We ran HSE12 on EuRu2Si2 (I4/mmm, no. 139) and found that its cell volume per atom is 17.8 Å³ per atom. When BeZnSn2As4 (I-42m, no. 121) is calculated with r2SCAN, the cell volume per atom is 23.8 Å³ per atom. When LaTe2S (Cmcm) is calculated with optB88-vdW, the cell volume per atom is 29.6 Å³ per atom. When Sr3IrN3 (P6_3/m, no. 176) is calculated with PET-MAD-S 1.6 (machine-learned potential), the cell volume per atom is 19.3 Å³ per atom.